Relaxed structures from a DFT study of Mn substituting for Ni at the Σ5 (210)[001] symmetric tilt grain boundary in CsCl-type NiAl

They can include metastable forms and reference structures, such as a clean host or a free molecule. Learned potentials proposed many of the starting structures, and made any amorphous part.

A bicrystal and its third vector (Al88MnNi87, net moment 4.4 μB), relaxed in r2SCAN:
176
Lattice="5.7275 6.4036 0.0056 -5.7275 6.4036 0.0057 -0.0002 0.0256 28.8992" pbc="T T T"
Al -2.149 4.381 0.737
Al 0.714 4.381 0.742
Al 3.578 4.382 0.739
Al 0.714 10.785 0.744
Ni -3.58 6.16 1.6
Ni -0.718 6.16 1.601
Ni 2.145 6.16 1.605
Ni 5.01 6.161 1.601
Al 0.715 1.704 1.884
Al -2.149 8.108 1.884
Al 0.714 8.108 1.884
Al 3.578 8.107 1.884
Ni -0.718 3.596 2.627
Ni 2.145 3.598 2.635
Ni -0.718 10 2.634
Ni 2.147 10.001 2.635
Al -2.149 5.521 3.38
Al 0.713 5.521 3.386
Al 3.577 5.522 3.38
Al 0.715 11.926 3.385
Ni -0.718 1.097 3.915
Ni -3.579 7.502 3.924
Ni -0.718 7.503 3.922
Ni 2.144 7.502 3.918
Al -2.15 2.973 4.568
Al 0.715 2.973 4.573
Al -2.149 9.38 4.572
Al 0.714 9.38 4.572
Ni -3.579 4.871 5.256
Ni -0.718 4.868 5.255
Ni 2.144 4.871 5.262
Ni -0.718 11.277 5.263
Al -5.01 6.813 5.873
Al -2.146 6.812 5.868
Al 0.711 6.812 5.868
Al 3.575 6.813 5.867
Ni -0.718 2.312 6.469
Ni -3.578 8.717 6.479
Ni -0.718 8.722 6.478
Ni 2.142 8.717 6.474
Al -2.15 4.246 7.166
Al 0.714 4.246 7.172
Al 3.575 4.251 7.163
Al 0.717 10.655 7.169
Ni -3.573 6.186 7.798
Ni -0.718 6.181 7.803
Ni 2.137 6.186 7.804
Ni 5.01 6.19 7.794
Al 0.721 1.711 8.418
Al -2.14 8.113 8.422
Al 0.705 8.113 8.422
Al 3.571 8.115 8.418
Ni -0.718 3.638 9.084
Ni 2.151 3.645 9.094
Ni -0.718 10.05 9.081
Ni 2.141 10.049 9.094
Al -2.147 5.545 9.739
Al 0.711 5.545 9.744
Al 3.577 5.546 9.719
Al 0.715 11.95 9.725
Ni -0.718 1.077 10.322
Ni -3.553 7.484 10.342
Ni 2.118 7.484 10.336
Ni -0.718 7.461 10.381
Al -2.143 2.997 10.972
Al 0.707 2.997 10.978
Al -2.144 9.395 10.981
Al 0.708 9.395 10.981
Ni -3.587 4.869 11.693
Ni -0.718 4.881 11.707
Ni 2.151 4.869 11.698
Ni -0.718 11.294 11.717
Al -4.974 6.838 12.185
Al 3.538 6.838 12.18
Al -2.159 6.818 12.319
Al 0.723 6.818 12.319
Ni -3.606 8.737 12.832
Ni -0.718 8.726 12.827
Ni 2.17 8.737 12.826
Ni -0.718 2.317 12.857
Al 3.563 4.113 13.672
Al -2.156 4.21 13.684
Al 0.72 4.21 13.69
Al 0.729 10.516 13.678
Ni -3.679 6.107 14.08
Ni -0.718 6.115 14.109
Ni 2.243 6.107 14.085
Mn 5.01 6.267 14.155
Al -3.607 8.439 15.206
Al -0.718 8.423 15.21
Al 2.171 8.439 15.201
Al -0.718 2.2 15.284
Ni -5.05 6.69 16.106
Ni -2.196 6.664 16.051
Ni 0.76 6.664 16.051
Ni 3.614 6.69 16.1
Al -3.607 4.723 16.329
Al 2.171 4.723 16.335
Al -0.718 4.761 16.365
Al -0.718 11.09 16.41
Ni -2.172 2.855 17.132
Ni 0.735 2.855 17.137
Ni -2.158 9.213 17.102
Ni 0.722 9.213 17.102
Al -0.718 7.292 17.832
Al -0.718 0.932 17.888
Al -3.577 7.314 17.878
Al 2.141 7.314 17.873
Ni -2.166 5.333 18.381
Ni 0.73 5.333 18.387
Ni 3.579 5.339 18.394
Ni 0.712 11.742 18.4
Al -0.718 9.853 19.047
Al -0.718 3.471 19.055
Al 2.16 3.459 19.063
Al 2.131 9.863 19.063
Ni 0.72 1.572 19.747
Ni -2.138 7.956 19.734
Ni 0.701 7.956 19.734
Ni 3.571 7.976 19.747
Al -3.582 6.021 20.344
Al -0.718 6.014 20.333
Al 5.009 6.025 20.345
Al 2.146 6.021 20.35
Ni -2.155 4.114 20.958
Ni 0.719 4.114 20.963
Ni 3.585 4.118 20.957
Ni 0.707 10.521 20.963
Al -0.718 2.18 21.647
Al 2.138 8.581 21.65
Al -3.574 8.581 21.656
Al -0.718 8.579 21.65
Ni -5.012 6.642 22.291
Ni -2.147 6.634 22.284
Ni 0.711 6.634 22.284
Ni 3.576 6.642 22.285
Al -3.584 4.718 22.905
Al -0.718 4.715 22.904
Al 2.148 4.718 22.911
Al -0.718 11.124 22.913
Ni -2.153 2.778 23.561
Ni 0.717 2.778 23.567
Ni -2.148 9.184 23.569
Ni 0.712 9.184 23.569
Al -0.718 0.877 24.208
Al -3.579 7.28 24.219
Al -0.718 7.278 24.213
Al 2.143 7.28 24.213
Ni -2.15 5.365 24.844
Ni 0.714 5.365 24.849
Ni 3.577 5.369 24.845
Ni 0.714 11.772 24.851
Al -0.718 3.434 25.437
Al 2.147 3.435 25.445
Al -0.718 9.84 25.446
Al 2.145 9.838 25.445
Ni 0.714 1.546 26.158
Ni 3.577 7.949 26.158
Ni -2.149 7.951 26.159
Ni 0.713 7.951 26.159
Al -3.58 6.006 26.776
Al -0.718 6.006 26.774
Al 2.144 6.006 26.782
Al 5.01 6.007 26.776
Ni -2.149 4.08 27.276
Ni 0.713 4.08 27.282
Ni 3.577 4.082 27.278
Ni 0.715 10.485 27.283
Al -0.718 2.263 28.145
Al -3.581 8.667 28.156
Al -0.718 8.669 28.152
Al 2.146 8.667 28.15
Ni -5.013 6.757 28.559
Ni -2.148 6.758 28.554
Ni 0.712 6.758 28.554
Ni 3.577 6.757 28.554
